We ran DFT-PBE on AlGaIn4P6 (space group Cm) (remark: doubtful: it includes the strain energy of another functional's geometry) and found that its formation energy is -0.32 eV/atom.
When Al3PSb2 (space group Cmc2_1) is calculated with SCAN (remark: doubtful: it includes the strain energy of another functional's geometry), the formation energy is -0.36 eV/atom.
When HZO (space group P2_1/c) is calculated with DFT-PBE, the formation energy is -3.48 eV/atom.
We ran SCAN on SmKO2 (space group P63/mmc) (remark: doubtful: it includes the strain energy of another functional's geometry) and found that its formation energy is -2.53 eV/atom.